Calculated properties

1. Ru(0001) surface with a 1/4 ML p(2×2) oxygen adlayer in hcp hollow sites, surface Ru atom (bonded to O and 9 Ru, and to 2 C and Cr of the adsorbate; 0.9 Å below the adsorbate-free surface's top heavy atom; one of 3 alike) beside intact adsorbed Cr(CO)6, at a coverage of 0.99/nm²: r2SCAN ΔSCF on r2SCAN+rVV10 geometries (remark: its lab check passed, but had no case like this; at best metastable, as a reacted form is lower) Ru 3d5/2 binding energy (referenced to the Fermi level, calibrated to one measured line) 280.19 eV, ruthenium 3d5/2 core-electron binding energy shift (ΔCEBE) from the same level in the substrate 0.19 eV, initial-state term of ΔEB(Ru 3d5/2) relative to the substrate line 0.23 eV, relaxation contribution to the Ru 3d5/2 chemical shift with respect to the substrate peak -0.04 eV